DFT results

Task: estimate the DFT-r2SCAN result for O at the (11-21)[1-100] symmetric tilt grain boundary in hcp Ru (substituting for Ru 2.6 Å from the boundary plane, one solute atom per 0.84 nm²) (remark: this method missed its lab check).
Answer: solute binding energy relative to an interstitial site in bulk Ru, negative if bound -0.22 eV